First-principles data

a calculation of effective masses (r2SCAN on HSE06's structure, without spin-orbit coupling) predicts that monoclinic Ag2SiS3 (space group P2_1/c) has a distance from the electrons' edge to the other spin's of 0.00 eV, an electrons' distance to the next band at their edge of 1.20 eV, a holes' least distance to the next band, among the states near their edge of 0.00 eV, a hole mass in the lightest direction of 1.38 mₑ, a hole mass in the heaviest direction of 3.42 mₑ and a distance from the holes' edge to the other spin's of 0.00 eV.
a calculation of effective masses (r2SCAN on HSE06's structure, without spin-orbit coupling) gives Ag2BeSiO4 (space group Pca21) a distance from the electrons' edge to the other spin's of 0.00 eV, an electrons' distance to the next band at their edge of 1.17 eV, a holes' least distance to the next band, among the states near their edge of 0.00 eV, a hole mass in the lightest direction of 2.29 mₑ, a hole mass in the heaviest direction of 4.12 mₑ and a distance from the holes' edge to the other spin's of 0.00 eV.
a calculation of effective masses (r2SCAN on HSE06+D3's structure, without spin-orbit coupling) predicts that monoclinic In4Bi2Se9 (space group P2_1/m) has a distance from the electrons' edge to the other spin's of 0.00 eV, an electrons' distance to the next band at their edge of 0.32 eV, a holes' least distance to the next band, among the states near their edge of 0.03 eV, a hole mass in the lightest direction of 0.61 mₑ, a hole mass in the heaviest direction of 4.77 mₑ and a distance from the holes' edge to the other spin's of 0.00 eV.
r2SCAN predicts that CaBi2Se4 (space group R-3m) has a distance from the electrons' edge to the other spin's of 0.00 eV, an electrons' distance to the next band at their edge of 0.58 eV, a holes' least distance to the next band, among the states near their edge of 0.88 eV, a hole mass in the lightest direction of 0.30 mₑ, a hole mass in the heaviest direction of 0.74 mₑ and a distance from the holes' edge to the other spin's of 0.00 eV.
a calculation of effective masses (r2SCAN on HSE06's structure, without spin-orbit coupling) gives Zn2InPN4 (space group Pmn21) a distance from the electrons' edge to the other spin's of 0.00 eV, an electrons' distance to the next band at their edge of 1.89 eV, a holes' least distance to the next band, among the states near their edge of 0.34 eV, a hole mass in the lightest direction of 0.53 mₑ, a hole mass in the heaviest direction of 3.77 mₑ and a distance from the holes' edge to the other spin's of 0.00 eV.
a calculation of effective masses (r2SCAN on HSE06's structure, without spin-orbit coupling) predicts that monoclinic TaTlO3 (space group C2/m) has a distance from the electrons' edge to the other spin's of 0.00 eV, an electrons' distance to the next band at their edge of 0.70 eV, a holes' least distance to the next band, among the states near their edge of 0.07 eV, a hole mass in the lightest direction of 1.63 mₑ, a hole mass in the heaviest direction of 12.87 mₑ and a distance from the holes' edge to the other spin's of 0.00 eV.